DFT results

* Ni2Al3 in P-3m1, No. 164, H at a vacancy trap on the Ni sublattice, Ni vacancy creation plus H insertion beside 2 Al, chemical potentials set by H2 gas and pure nickel: PBEsol on rescaled r2SCAN geometries (remark: not checked against measurements) solution energy (without zero-point energy) 2.05 eV, solution energy (with zero-point energy from r2SCAN) 2.07 eV
* Br2 adsorbate on Si(111) with a complete Si–H termination layer, coverage 0.87 per nm², reacted: split into 2 × Br (on Si), 1 Br-Br bond opened: ωB97M-V//r2SCAN+rVV10 (remark: not checked against measurements; other products may be lower) reactive adsorption energy from the gas (negative if exothermic) -2.05 eV
* amorphous InGaZnO4, In atom (bonded to 5 O; 3.93 Å from the defect) at interstitial H (charge +1; as a hydroxyl; nearest metals Ga at 2.5 Å, In at 2.6 Å, In at 2.8 Å, Zn at 2.8 Å and Ga at 2.8 Å): LAK on r2SCAN geometries (remark: such values missed their lab check, which had only other elements; a learned potential made the glass) quadrupole coupling C_Q of ¹¹⁵In 438 MHz
* gas-phase dissociative ionization e⁻ + SiH3(NsBu2) → SiH2(NsBu2) + H⁺ + 2 e⁻: ωB97M-V//ωB97X-D3(BJ) (remark: not checked against measurements) thermochemical threshold energy at 0 K 17.25 eV
* gaseous SiFCl2, name: dichlorofluorosilyl radical: binary-encounter-Bethe (BEB) theory on Hartree-Fock orbitals with an ωB97M-V threshold (remark: not checked against measurements) total electron-impact ionization cross section at 70 eV 9.23 Å², total electron-impact ionization cross section at 100 eV 9.05 Å², total electron-impact ionization cross section at 200 eV 7.25 Å², total electron-impact ionization cross section at 500 eV 4.29 Å², total electron-impact ionization cross section at 1000 eV 2.61 Å²
* amorphous AlF3 model, reaction Al(PMe3)2* + 3 F* → Al vacancy + AlF3(PMe3)2(g) at a top Al atom (originally bonded to 5 F), 1.39 nm² slab cell: r2SCAN+rVV10 (remark: not checked against measurements; a state may be metastable; one site of one small amorphous model) desorption energy of the etch product 4.36 eV
* NiAs-type CuSn, r²SCAN geometry: hybrid DFT (HSE06) mean Fermi velocity 14.6 ×10⁵ m/s
* 4H-SiC, Ni interstitial defect, total magnetic moment 1 μB for q = +1 and 0 μB for q = 0: DFT (r2SCAN) (remark: such barriers missed their lab check, and real ones can be far lower) classical capture barrier from the configuration-coordinate curves (hole capture at charge 0) 0.00 eV, Marcus capture barrier (hole capture at charge 0) 0.01 eV
* fluorine adatom on GaAs(110) functionalized with one OH group at each top-layer gallium and one hydrogen atom at each top-layer arsenic, coverage 0.74 per nm², reacted: HF (with H from the surface, unbound): rev-vdW-DF2//r2SCAN+rVV10 (remark: not checked against measurements; the surface is metastable, as it has a lower form; other products may be lower) reactive adsorption energy from the gas (negative if exothermic) -3.91 eV
* the third transition state in the aqueous cleavage of the Si-Ge bond of Si(OSiH3)2(GeH3)-GeH3 (a cluster model of SiGe under its native oxide) by OH⁻, 3 further explicit waters, etchant at 1 mol/L, associative path; at this point: H transfer: B3LYP-D4/C-PCM Si-Ge distance (bond to the leaving group) 4.051 Å, magnitude of the imaginary frequency 1320 cm-1
* Au2HfAl in Fm-3m, No. 225, r²SCAN geometry: r2SCAN + Boltzmann transport with a constant mean free path (remark: this method missed its lab check; the lattice has imaginary phonons at 295 K in one or more functionals) ordinary weak-field Hall coefficient at 295 K (negative if electron-like) -3.64 ×10⁻¹⁰ m³/C
* β-Si3N4(0001) (NH2: 6.0 nm⁻², NH: 6.0 nm⁻²), loss peak (mostly the scissor of NH2 bonded to Si) in the infrared difference spectrum (after less before, reacting groups only, field normal to the surface, 20 cm-1 line width) of the step N-H* + SiMe2(NMe2)2 → N-SiMe(NMe2)2* + CH4, 1.5 nm² per periodic cell: r2SCAN+rVV10 (remark: such values missed their lab check in r2SCAN+rVV10; the product may have lower forms) harmonic wavenumber 1530 cm-1
* gaseous MnBr(CO)3, name: bromotricarbonylmanganese: ωB97M-V//ωB97X-D3(BJ) root-mean-square radius of the extra electron's orbital in the relaxed anion 1.6 Å
* (100) face of bare copper, ordered monolayer of the carboxylic acid C12H24O2 (R-COOH → RCOO* + ½ H2, R = undecyl): rev-vdW-DF2 (remark: this kind of calculation missed its lab check) packing density with the lowest energy per molecule (out of 3.94, 4.51 and 5.26) 4.51 molecules/nm²
* a-InZnO (In:Zn = 1:1), O atom (bonded to 1 In and 2 Zn; 2.82 Å from the defect) at an O vacancy holding two H (charge 0; as two H on metals; the missing O was bonded to 2 In and 1 Zn; nearest metals Zn at 1.9 Å, In at 2.0 Å, In at 2.1 Å, In at 3.1 Å and In at 3.4 Å): DFT (r2SCAN) (remark: not checked against measurements; a learned potential made the glass; includes a lasting rearrangement of the glass; with the core hole its sign may differ) initial-state O 1s binding-energy shift (relative to its element's mean in the defect-free film) -0.55 eV, initial-state O 1s binding-energy shift (relative to the same atom without the defect) -0.19 eV
* clean (111) surface of iridium, Ge atom (in Cl3Ge; bonded to 3 Cl, and to Ir of the surface) of reacted GeCl4 (split into Cl3Ge (on Ir) and Cl (on Ir)), surface coverage 0.98 nm⁻²: r2SCAN ΔSCF on r2SCAN+rVV10 geometries (remark: its lab check passed, but had no case like this; a 3p hole stands in for the 3d one; other products may be lower) core-level Ge 3d5/2 binding energy (from the Fermi level, calibrated to one measured line) 30.49 eV
* (NH2 + H)/AlN(10-10) at full coverage (one NH2 atop each surface Al, one H atop each surface N), band of the rock of NH2 bonded to Al (the higher in wavenumber of 2 such; one mode per cell) at the reacting site after the step N-H* + Hf(NMe2)4 → N-Hf(NMe2)3* + HNMe2, 0.9 nm² per periodic cell: rev-vdW-DF2 (remark: the product may have lower forms; less sure, as it couples to atoms that were held) harmonic wavenumber 762 cm-1
* polar orthorhombic (Pca21) HfO2, (011) film at -2% biaxial strain, uniform polarization reversal with oxygen crossing the cation planes, through Pbcm: DFT-PBEsol (remark: the same calculation in r2SCAN+rVV10 missed its lab check; real films switch at far lower fields) intrinsic coercive field from the path's steepest slope (forward) 18.1 MV/cm, intrinsic coercive field from the path's steepest slope (backward) 18.1 MV/cm
* single Ru adatom on bare C54-TiSi2(001): r2SCAN+rVV10 (remark: this method missed its lab check on metal adatoms; the adatom is metastable, as it's lower once it enters or rearranges the surface; the thin slab distorts; the surface is metastable, as it has a lower form) adsorption energy from the free atom (negative if bound) -6.265 eV
* amorphous In-Ga-Zn oxide (In:Ga:Zn = 2:2:1), In atom (bonded to 5 O; 2.44 Å from the defect) at interstitial H (charge -1; as a hydroxyl; nearest metals Ga at 2.3 Å, In at 2.4 Å, In at 2.4 Å, Zn at 2.5 Å and Ga at 2.5 Å): HSE06 on r2SCAN geometries (remark: such values missed their lab check, which had only other elements; a learned potential made the glass; it may ionize in a larger cell; metals trap two of the electrons, and in HSE06 such forms are almost never as stable as charge +1; the sign means little, as η is near 1) quadrupole coupling C_Q of ¹¹⁵In 165 MHz
* ZnO(0001) (wurtzite, hydroxylated, bridging OH 5.6/nm²), band of the bend of OH bonded to three Zn (the higher in wavenumber of 2 such; one mode per cell) at the reacting site after the step O-H* + SiMe3(NMe2) → O-SiMe3* + HNMe2, 1.1 nm² per periodic cell: rev-vdW-DF2 (remark: such values missed their lab check in r2SCAN+rVV10; the slab has an unscreened polarization field; the product may have lower forms) harmonic wavenumber 598 cm-1
* a (110) superlattice of perovskite SrTiO3 and BaZrO3, 3 and 1 cation planes in turn, stress-free, space group Pmc21: r2SCAN+rVV10 (remark: not checked against measurements) effective coordination number of Ba 11.5, largest displacement of Ba from its ideal site 0.07 Å, mean bond length of Ti 1.942 Å, shortest bond of Ti 1.823 Å, effective coordination number of Ti 5.5, largest displacement of Ti from its ideal site 0.21 Å
* 2H-WSe2, N interstitial defect: r2SCAN+rVV10 with HSE06 band edges (remark: a lower state may be missing) zero phonon line (electron capture at charge 0) 0.83 eV, relaxation energy (electron capture at charge 0) 0.10 eV, mean phonon energy (electron capture at charge 0) 26 meV, lower bound on the Huang Rhys factor (electron capture at charge 0) 3.7, classical barrier to nonradiative capture (electron capture at charge 0) 1.40 eV, emission width at 300 K (electron capture at charge 0) 0.17 eV
* electron-impact cracking of Ru(CO)(PF3) gas to Ru(CO)⁺ + PF3 + 2e⁻: r2SCAN-D4//ωB97X-D3(BJ) (remark: not checked against measurements; a ground state's spin is unsure) thermochemical threshold energy at 0 K 9.63 eV
* alpha-quartz SiO2, H interstitial defect next to a B dopant on a Si site, charge 0, C1 symmetry, local vibrational mode: the highest of 7, mainly a stretch of O-H: DFT (r2SCAN) share of the mode's kinetic energy (on the defect's H) 0.94, share of the mode's kinetic energy (on an O 0.97 Å from the defect's H) 0.06, angle of the motion from the c axis (for the defect's H) 67 degrees
* gas-phase ion-pair dissociation e⁻ + SbHCl → SbH⁺ + Cl⁻ + e⁻: CCSD(T)//ωB97X-D3(BJ) (remark: not checked against measurements) thermochemical threshold energy at 0 K 8.15 eV
* (111)-oriented Al3Sc with Al(CH3CH(CH2)CH3)2Cl adsorbed on its Al/Sc-terminated surface: rev-vdW-DF2 (remark: this method missed its lab check on binding energies) harmonic free energy of adsorption at 10 Pa (200 °C) -0.44 eV, harmonic free energy of adsorption at 10 Pa (300 °C) -0.14 eV, harmonic free energy of adsorption at 10 Pa (400 °C) 0.16 eV
* amorphous indium gallium zinc oxide (In:Ga:Zn = 3:2:1 in atomic ratio) with interstitial fluorine, at a site where it rests at charge -1 as a fluoride ion, with F bonded to Zn at 2.07 Å, Ga at 2.16 Å, In at 2.33 Å, Fermi level at the conduction band minimum, against ½F2: DD-PBE0 (remark: a learned potential made the glass; not checked against measurements; one site in one model) formation energy (charge -1) -3.38 eV
* MgO in Fm-3m, interstitial Al, charge +3, no free-carrier scattering, 1e20 defects/cm³, 300 K, relaxation-time approximation: r2SCAN + T-matrix and Boltzmann transport (remark: this method missed its lab check on dopants that give free carriers; the defect's scattering is probably a little low) phonon frequency (below which 50% of the heat is carried) 5.9 THz, phonon mean free path (below which 50% of the heat is carried) 23 nm
* gaseous AlH2I, 10 Pa in 100 Pa of N2: unimolecular rate theory on r2SCAN-D4//PBE0-D3(BJ) (remark: the same calculation in ωB97M-V missed its lab check on main-group rates; the program warned about an electronic state) log10 of the total one-step unimolecular decomposition rate in s⁻¹ (100 °C) -26.8, log10 of the total one-step unimolecular decomposition rate in s⁻¹ (200 °C) -18.7, log10 of the total one-step unimolecular decomposition rate in s⁻¹ (300 °C) -13.5, log10 of the total one-step unimolecular decomposition rate in s⁻¹ (400 °C) -9.8
* the reaction Al(CH3CH(CH2)CH3)2(Cp)* → Al(CH3CH(CH2)CH3)(Cp)* + CH3CH(CH2)CH3* on Al/Ni-terminated NiAl(110): optB88-vdW//rev-vdW-DF2 (remark: the same calculation in rev-vdW-DF2 missed its lab check; the saddle has no imaginary mode on a rigid slab) activation barrier from the adsorbed reactant 0.06 eV, energy of the transition state relative to the gas-phase reactant -1.15 eV
* NiP in Pbca, No. 61, r2SCAN-optimized geometry with lattice parameters a < c < b: HSE06 + Boltzmann transport with a constant mean free path (remark: the same calculation in r2SCAN missed its lab check; the mean Hall coefficient's sign depends on the scattering that is assumed) ordinary weak-field Hall coefficient at 295 K (negative if electron-like) (field along a) 5.97 ×10⁻¹⁰ m³/C, ordinary weak-field Hall coefficient at 295 K (negative if electron-like) (field along b) -1.76 ×10⁻¹⁰ m³/C, ordinary weak-field Hall coefficient at 295 K (negative if electron-like) (field along c) -9.93 ×10⁻¹⁰ m³/C, ordinary weak-field Hall coefficient at 295 K (negative if electron-like) (averaged over directions) -1.91 ×10⁻¹⁰ m³/C